First-principles data

tetragonal Si3C [#115] | GGA-PBE | density: 2.674 g cm⁻³ | average nearest-neighbour interatomic distance: 2.072 Å | cell length a: 3.445 Å | unit-cell edge length c: 5.036 Å | mean C-site bond distance (CN = 4): 2.001 Å
Bi2Se2Te, sheet, +1.6% biaxial strain in its plane | GGA-PBEsol | VBM depth below vacuum: 6.15 eV
trigonal AuInSb2 [#156] | GGA-PBE | density: 7.027 g cm⁻³ | average nearest-neighbour interatomic distance: 2.744 Å | cell length a: 4.386 Å | unit-cell edge length c: 7.877 Å | mean Au-site bond distance (CN = 4): 2.716 Å
LiCrW2O8 [C2/c] | PBE+U | formation energy per atom: -2.29 eV per atom
YSc2InN4 [R-3m] | MACE-MPA-0 (machine-learned potential) | atomic volume: 12.7 A^3/atom
monoclinic SnIn2Cd3O8 [#8] | GGA-PBEsol | atomic volume: 14.3 A^3/atom
tetragonal NbAlO4 [#115] | r²SCAN (remark: doubtful) | orientationally averaged effective hole mass (harmonic average): 1.074 m_0
monoclinic Cd7SSe2Te4 [#8], -1.6% biaxial strain in the (001) plane | GGA-PBE | maximum first-shell bond length around sulfur: 2.632 Å | out-of-plane strain normal to (001): 2.075 %
TaMoSe4, sheet, -1% uniaxial strain in its plane, at right angles to a shortest lattice vector | LDA | work function Φ: 5.65 eV
orthorhombic In12CuAg2Au [#25], at 2 GPa | r²SCAN | density of electronic states g(E) within roughly 0.4 eV on either side of the Fermi level: 0.317 states/eV per atom
Au3Ge [Fm-3m], at 5 GPa | LDA (remark: doubtful: the result may owe much to the strain of another method's geometry) | density of electronic states g(E) within roughly 0.2 eV on either side of the Fermi level: 0.187 states/eV per atom | average Fermi velocity: 11.66 10⁵ m/s
tetragonal Zr2BiNaO6 [#123] | WC | atomic volume: 13.9 A^3/atom
Sb2Te3, sheet, +1.6% uniaxial strain along a shortest lattice vector, other dimensions held | GGA-PBE | strain energy: 1.434 meV per atom | σ2D (uniaxial, tensile positive): 0.912 N/m
trigonal MoWS4 [#164] | GFN1-xTB (tight binding) (remark: doubtful: it relaxed to a cell whose proportions differ from the given one's by over 8%) | atomic volume: 17.3 A^3/atom
GeSi7C8 [R3m], +0.8% biaxial strain in the (0001) plane | r²SCAN | average electron effective mass: 0.45 m_0
trigonal Mo2W [#164], +2.4% uniaxial strain along [0001] | GGA-PBEsol (remark: without LO-TO splitting) | highest Γ-point phonon frequency: 242 1/cm
orthorhombic SiCO4 [#20] | GGA-PBE | calculated lowest direct band-gap energy E_dir: 6.314 eV
tetragonal PbAl2Mn2Si [#99], spins alternating (110) planes | LDA | density of electronic states g(E) within roughly 0.4 eV on either side of the Fermi level: 0.793 states/eV per atom | largest single-site spin moment (m_max): 1.091 Bohr magnetons | total energy relative to the ferromagnetically initialized calculation: 12.12 meV per Mn atom
orthorhombic Mg2Na4SeS3 [#42], +4.5% uniaxial strain along [010] | GW (G₀W₀@PBE) | calculated lowest direct band-gap energy E_dir: 4.140 eV
orthorhombic NbTaN2 [#38], -0.5% uniaxial strain along [100] | r²SCAN | density of electronic states g(E) within roughly 0.4 eV on either side of the Fermi level: 0.160 states/eV per atom | strain energy: 0.571 meV per atom | axial stress under uniaxial loading (tensile positive): -3.109 GPa
rhombohedral Ta2LiNaSe6 [#146] | LDA | atomic volume: 21.8 A^3/atom
tetragonal Sc4YN5 [#87] | GGA-PBEsol | calculated energy gap: 0.00 eV
tetragonal InScY2N4 [#119], +1.5% biaxial strain in the (001) plane | GGA-PBE | out-of-plane strain normal to (001): -1.065 %
orthorhombic ScYBN3 [#44] | GGA-PBEsol | frequency of the lowest Γ-point optical mode (negative values denote imaginary frequencies): -730.6 1/cm